Calculated properties

According to r2SCAN+rVV10 shifted to the HSE06 gap, rhombohedral TlTbS2 (R-3m) has an ordinary refractive index at 589 nm of 2.73 and a RI at 589 nm (along c) of 2.82.

According to r2SCAN+rVV10 shifted to the HSE06 gap, monoclinic TlCeAlS4 (P21/m) has a principal refractive index at 589 nm (axis inclined 20° to c) of 3.22, a refractive index along the b axis at 589 nm of 3.59 and an index of refraction at 589 nm along a principal axis tilted 39° from a of 3.42.

At the r2SCAN shifted to the HSE06 gap level, trigonal BaPdCr2O8 (P-3) shows an ordinary refractive index at 589 nm of 2.60 and a RI at 589 nm (along c) of 2.41.

At the r2SCAN+rVV10 shifted to the HSE06 gap level, Zn2(O2)F4 (Cm) shows an index of refraction at 589 nm along a principal axis tilted 35° from a of 1.46, a principal refractive index at 589 nm (30° from b) of 1.48 and a principal refractive index at 589 nm (axis inclined 19° to c) of 1.53.

At the r2SCAN+rVV10 shifted to the HSE06 gap level, hexagonal CeGdH2Br4 (P-6m2) shows an ordinary refractive index at 589 nm of 1.97 and a RI at 589 nm (along c) of 1.89.

According to r2SCAN+rVV10 shifted to the HSE06 gap, monoclinic C12H19N3O4 (Pc) has an index of refraction at 589 nm along a principal axis tilted 47° from a of 1.56, a refractive index along the b axis at 589 nm of 2.11 and a principal refractive index at 589 nm (axis inclined 38° to c) of 2.12.

At the r2SCAN+rVV10 shifted to the HSE06 gap level, rhombohedral CsLaTeS (R3m) shows an ordinary refractive index at 589 nm of 2.56 and a RI at 589 nm (along c) of 2.40.

According to r2SCAN+rVV10 shifted to the HSE06 gap, orthorhombic scandium sesquitelluride (Fdd2) has a refractive index along the a axis at 589 nm of 3.29, a refractive index along the b axis at 589 nm of 4.06 and a RI at 589 nm (along c) of 3.45.